Simulation summary

compound & symmetry & system & method & remark & result \\
\hline
clean Al(100) + 6.3 Cl/nm² & - & recoil ejection of AlCl from the surface, kick along the outward normal to the group fragment of 1 Al and 1 Cl as a whole with ligands that it shared with its neighbours, which has 7 Al-Al and 1 Cl-Al bonds to the surface and whose Al lies 5.03 Å below the highest atom, 1.27 nm² cell at 0 K, one trajectory after a recoil of 4.885 eV & r2SCAN molecular dynamics & - & rise of the fragment of 1 Al and 1 Cl (at 14.59 fs) 0.56 Å; rise of the fragment of 1 Al and 1 Cl (at 26.99 fs) 1.00 Å; rise of the fragment of 1 Al and 1 Cl (at 43.02 fs) 1.52 Å; rise of the fragment of 1 Al and 1 Cl (at 63.32 fs) 2.06 Å; rise of the fragment of 1 Al and 1 Cl (at 86.59 fs) 2.57 Å; rise of the fragment of 1 Al and 1 Cl (at 109.96 fs) 3.01 Å \\
Ni(111) at zero adsorbate coverage & - & etch step ClF3(g) → Cl (on 3 Ni) + 3 F (each on 3 Ni) (ClF3 breaking its Cl-F bond), 0.83 nm² cell & rev-vdW-DF2//r2SCAN+rVV10 & not checked against measurements & reaction energy from the separated reactants to the product -8.22 eV \\
InAlP2 & P-4m2, no. 115 & Ni_In center, in the growth that favours it most, with chemical potentials relative to the elements of -0.66 eV for Ni and -0.45 eV for In & r2SCAN with HSE06 band edges & the defect may not keep this charge in a larger cell; not checked against measurements & defect formation energy at the valence band maximum (q = +2) 2.14 eV \\
the aqueous oxidation of the Si-H bond of SiH(SiH3)2-H (a cluster model of silicon) by HO2⁻ & - & no further explicit waters, etchant at 1 mol/L, multistep oxidation & DLPNO-CCSD(T)/CBS//B3LYP-D4 plus ωB97M-V/SMD solvation & this method missed its lab check; with so few waters the barrier may be far off & Gibbs energy of activation at 25 °C taken as the largest increase from the reactants or any preceding minimum 42.4 kJ mol⁻¹; per-bond log10 TST rate (rate in s⁻¹) for 1 M etchant at T = 25 °C 5.4 \\
elemental tantalum & Im-3m, no. 229 & Ir_i center & r2SCAN & not checked against measurements & solution energy of Ir relative to bulk Ir 2.43 eV \\
AlN(10-10) passivated with one NH2 group on every outermost Al and one H atom on every outermost N & - & band of the Al-N stretch of NH bonded to Al and Hf (one mode per cell) at the reacting site after the step N-H* + Hf(NMe2)4 → N-Hf(NMe2)3* + HNMe2, 0.9 nm² cell & PBEsol & not checked against measurements; the product may have lower forms; rough, from few k-points & IR intensity per cell summed over both in-plane directions 150 km/mol \\
anatase TiO2(001) hydroxylated to 4.7 terminal OH groups/nm² & - & O atom (bonded to H and P; donating an H bond to O; O-P 1.57 Å) of intact adsorbed BuPO3H2, coverage 0.78 per nm² & r2SCAN+rVV10 & the real surface's full reconstruction is left out & O-H bond distance 0.99 angstrom; length of the hydrogen bond donated to oxygen, measured between H and the acceptor 1.70 angstrom; z coordinate relative to the highest non-hydrogen atom of the slab without adsorbate 1.3 angstrom \\
amorphous Ga-Zn-O with Ga:Zn = 5:1 & - & O atom (bonded to 2 Ga and 1 Zn at 1.87 to 1.98 Å), defect-free, quenched sample 8 & r2SCAN & such values missed their lab check; a learned potential made the glass & C_Q (e²qQ/h) of ¹⁷O -2.81 MHz; quadrupole asymmetry parameter η 0.48 \\
(100) slab in vacuum with 8 cation layers cleaved from bulk rock-salt ZnO (space group Fm-3m) & - & 2×2 cell, with 2 H2O taken up on each face per 36 Å² cell & r2SCAN+rVV10 & not checked against measurements & formation energy from bulk wurtzite (P63mc) and free H2O molecules at 0 K 202.2 meV per cation; parent-phase energy above bulk wurtzite (P63mc) 148.0 meV per cation \\
Pmc2₁ MgZnO2 with an Ce-for-Mg substitution level of 3.12% (6.6×10²⁰ cm⁻³) & - & ordered alloy, periodic array of neutral dopants, at the undoped r2SCAN lattice, no spin-orbit coupling & LAK on r2SCAN geometries & not checked against measurements & Ce share of the CB edge 2.5 %; minority-minus-majority spin splitting of the conduction band minimum (CBM) 0.012 eV \\
amorphous Ga-Zn-O with Ga:Zn = 1:1 & - & Ga atom (bonded to 5 O; 3.49 Å from the defect) at interstitial H (charge -1; as H on metal; nearest metals Zn at 1.6 Å, Zn at 2.2 Å, Zn at 2.4 Å, Zn at 2.8 Å and Ga at 2.8 Å) & r2SCAN & not checked against measurements; a learned potential made the glass; usually not the lowest form at this charge; includes a lasting rearrangement of the glass; without the cell's charged background, about 0.2 eV higher per unit of positive charge; with the core hole its sign may differ & initial-state gallium 1s core-electron binding energy minus its mean value in the film without defects 0.18 eV; change in the atom's initial-state Ga 1s binding energy on introducing the defect 0.08 eV \\
amorphous In-Ga-Zn oxide (In:Ga:Zn = 5:1:6) & - & O atom (neighbours Zn at 1.96 Å (which has 4 O), Zn at 1.98 Å (4 O), Zn at 2.03 Å (4 O), In at 2.20 Å (5 O); 2.44 Å from the defect) at an O vacancy (charge 0; the missing O was bonded to 2 In and 2 Zn; nearest metals In at 1.6 Å, In at 1.9 Å, Zn at 2.3 Å, Zn at 2.7 Å and Zn at 2.9 Å) & LAK with a full core hole on r2SCAN geometries & such values missed their lab check; a learned potential made the glass & O K-edge XAS onset shift vs. the same atom in the defect-free structure -0.07 eV; O K-edge XANES centroid shift (same atom, with defect minus without) -0.44 eV \\
(010) β-Ga2O3 hydroxylated to 5.8 bridging and 5.8 terminal OH/nm² & - & C atom (in C4H10GaO; bonded to 3 H and C; one of 2 alike) of the adsorbed product of the step O-GaEt2* + N2O → O-GaEt(OEt)* + N2 (earlier: GaEt3 binds at O-H and loses Et as C2H6), coverage 0.73 per nm² & r2SCAN ΔSCF on r2SCAN+rVV10 geometries & its lab check passed, but had no case like this; the product may have lower forms & C 1s core-level binding energy (CLBE, from the surface's pre-adsorption vacuum level, aligned to one measured peak) 290.08 eV \\
regular Si-Si bond near the SiO2/Si0.75Ge0.25(001) interface with Si0.75Ge0.25 strained to Si & - & 1.5 Å into the Si0.75Ge0.25 from interface 1, total charge 0, reaction: Si-Si + HF → Si-F + H-Si & r2SCAN + transition-state theory with a kT/h prefactor & one path at one site in one model; not checked against measurements & log10 of the reverse-reaction rate per second with zero-point vibrational energy correction, 125 °C -8.8; log10 of the reverse-reaction rate per second with zero-point vibrational energy correction, 400 °C 0.3 \\
nickel monosilicide & Pnma, no. 62 & F-O pair (F off-centre on a vacant Si site and O off-centre on a vacant Ni site), MnP type structure, 96-site supercell, 4.47 Å apart, on lattice sites 4.04 Å apart, sharing no host neighbours, F beside 3 Ni, O beside 3 Si & r2SCAN & not checked against measurements; may include binding to the vacancies beside the guests; the interaction reaches far, so further shells and periodic images may matter & binding energy (positive for attraction) -0.109 eV \\
GaN(10-10) whose top Ga and N atoms each bear one F and one H respectively, after adsorbing 6.1 HF per nm² & - & 0.99 nm² cell & r2SCAN+rVV10 & a rebuilt layer, which a real surface needn't reach; from a provisional projection & mean ICOHP of the intact N–Ga back bonds before modification, for surface N bonded to 1 H of the added atoms -5.72 eV; final-state average ICOHP of the unbroken back bonds to Ga of surface N atoms having 1 added H neighbours -5.52 eV \\
hydroxylated α-Al2O3(0001), with 15.3 bridging OH per nm² & - & band of the symmetric C-H stretch of CH3 bonded to C (one mode per cell) at the reacting site after the step O-SiMe3* + ZnEt2 → O-ZnEt* + SiMe3Et (earlier: SiMe3(NMe2) binds at O-H and loses NMe2 as HNMe2), 1.4 nm² cell & rev-vdW-DF2 & such values missed their lab check in r2SCAN+rVV10; the product may have lower forms & harmonic vibrational frequency 2900 1/cm \\
reaction Co(Me-amd)2(g) + 21/10 (CH3)3CNH2(g) → Co(s) + 21/10 CH3C(CH2)NH2(g) + 14/5 CHCNH2(g) + 3/5 N2(g) + 9/2 CH4(g) & - & Me-amd: N,N'-dimethylacetamidinate & ωB97M-V with measured sublimation enthalpies & this method missed its lab check & reaction enthalpy at 298 K 5.17 eV \\
InAs (F-43m) at a substitutional Sc doping level of 5.6×10²⁰ cm⁻³ (In-site dopant fraction x = 3.12%) & - & periodic array of neutral dopants, at the undoped r2SCAN+rVV10 lattice, no spin-orbit coupling & r2SCAN & not checked against measurements & mean energy E_d − E_v of the Sc-derived d level within the conduction band 2.01 eV; E_min − E_VBM for the Sc d level in the conduction band 1.73 eV; upper edge of the Sc d level in the conduction band relative to the VBM 2.58 eV; electron occupancy of the resonant Sc d level in the CB 0.0 %; Sc character of the Sc d level in the conduction band 45 % \\
clean bixbyite Sc2O3(111) & - & reaction Sc(CF3COO)2* + CF3COOH(g) → Sc(CF3COO)3* + H* (on O) at a top Sc atom (originally bonded to 5 O), 1.67 nm² cell & rev-vdW-DF2//r2SCAN+rVV10 & not checked against measurements; a state may be metastable & reaction energy of the ligand's uptake -2.06 eV \\
amorphous In-Ga oxide (In:Ga = 1:1) & - & O atom (bonded to 2 In and 1 Ga; 3.20 Å from the defect) at interstitial H (charge +1; as a hydroxyl; nearest metals In at 2.6 Å, In at 2.6 Å, In at 3.0 Å, In at 3.4 Å and In at 3.4 Å) & LAK on r2SCAN geometries & such values missed their lab check; a learned potential made the glass & C_Q (e²qQ/h) of ¹⁷O 4.98 MHz \\
β-Si3N4(10-10) with 4.5 NH2 and 4.5 NH per nm² & - & band of the symmetric N-H stretch of hydrogen-bonded NH2 bonded to Si (4 modes per cell) at the reacting site before the step N-H* + Hf(NMe2)4 → N-Hf(NMe2)3* + HNMe2, 1.3 nm² cell & rev-vdW-DF2 & such values missed their lab check in r2SCAN+rVV10 & intensity-weighted ⟨ν̃_harm⟩ 3304 1/cm \\
zinc-blende GaAs & F-43m & Mg on Ga's site next to O on As's site, in its lowest form at each charge & HSE06 & - & lowest principal value of the force dipole tensor at defect charge q = -2, Fermi level at the top of the valence band (positive when it dilates the crystal) -11.3 eV; intermediate principal component of the defect elastic dipole in charge state -2, Fermi energy at the valence-band maximum, positive for a defect that expands the host -10.5 eV; P_1 in the -2 charge state for E_F = E_v (elastic dipole principal values ordered P_1 ≥ P_2 ≥ P_3, positive for dilatation of the crystal) 2.6 eV \\
monoclinic HfO2 & P21/c & Nb on Hf's site next to Zr on Hf's site, charge 0, spin 1/2, about C1 symmetry, nucleus: O with 1 Nb at 2.00 Å and 2 Hf at 2.07 to 2.13 Å, 2.0 Å from the atom with the most spin & HSE06 & - & smallest-magnitude principal value of the ¹⁷O hyperfine tensor -3.53 MHz; principal component of A(¹⁷O) with the second-largest magnitude 6.24 MHz; largest-magnitude principal value of the ¹⁷O hyperfine tensor 9.38 MHz; core contribution to the ¹⁷O Fermi contact term 0.59 MHz \\